Calculated properties

Formula & Case & Functional & Remark & Result \\
\hline
the Σ3 (112)[1-10] symmetric tilt grain boundary (coherent twin) in bcc Mo & - & r2SCAN + Landauer transport & this method missed its lab check; may not be converged & area-specific resistance 0.653 fΩ m²; mean electron reflection probability 43.9 %; Landauer–Büttiker conductance per unit area 0.6712 ×10¹⁵ S/m² \\
Σ93 (825)[11-2] symmetric tilt grain boundary in fcc Al & - & r2SCAN + Landauer transport & this method missed its lab check & area-specific resistance 0.361 fΩ m²; mean electron reflection probability 33.5 %; Landauer–Büttiker conductance per unit area 0.9303 ×10¹⁵ S/m² \\
twin boundary on the (32-51) plane of WC-type MoP & - & LAK + Landauer transport & the same calculation in r2SCAN missed its lab check on pure metals' clean boundaries & area-specific resistance 3.02 fΩ m²; mean electron reflection probability 64.2 %; Landauer–Büttiker conductance per unit area 0.2123 ×10¹⁵ S/m² \\
Σ3 (110) twist grain boundary in CsCl-type IrAl & - & LAK + Landauer transport & the same calculation in r2SCAN missed its lab check on pure metals' clean boundaries & area-specific resistance 16.2 fΩ m²; mean electron reflection probability 82.0 %; Landauer–Büttiker conductance per unit area 0.05070 ×10¹⁵ S/m² \\
Mo-rich antiphase boundary on (0 0 1) with displacement vector 1/3[0 0 -1] in C11b MoSi2 & - & LAK + Landauer transport & the same calculation in r2SCAN missed its lab check on pure metals' clean boundaries; sensitive to the cell, as the crystal has few channels & area-specific resistance 19.2 fΩ m²; mean electron reflection probability 66.5 %; Landauer–Büttiker conductance per unit area 0.03459 ×10¹⁵ S/m² \\
the Σ77 (645)[11-2] symmetric tilt grain boundary in fcc Ir & - & r2SCAN + Landauer transport & this method missed its lab check & area-specific resistance 0.490 fΩ m²; mean electron reflection probability 48.5 %; Landauer–Büttiker conductance per unit area 0.9904 ×10¹⁵ S/m² \\
hcp Ti(0001) / C11b MoSi2(110) junction & stacking from bottom to top, 7:3 coincidence cell, strain ≤ 0.5%, close-packed rows rotated by 19° from one crystal to the next & PBEsol + Landauer transport & the same calculation in r2SCAN missed its lab check on sharp joins of pure metals; an idealized interface; may not be converged; sensitive to the cell, as the crystal has few channels & area-specific resistance 9.56 fΩ m²; mean electron reflection probability for incidence from the lower Ti 90.1 %; mean electron reflection probability for incidence from the upper MoSi2 42.0 %; Landauer–Büttiker conductance per unit area 0.06912 ×10¹⁵ S/m² \\
fluorite-type NiSi2(111)/C (8 nm⁻²)/NiSi2(111) junction with both leads Si-terminated & layers listed bottom to top, parallel close-packed rows, the two electrodes aligned & LAK + Landauer transport & the same calculation in r2SCAN missed its lab check on sharp joins of pure metals; an idealized interface; a lower structure may exist & area-specific resistance 3.53 fΩ m²; mean electron reflection probability 66.1 %; Landauer–Büttiker conductance per unit area 0.1871 ×10¹⁵ S/m² \\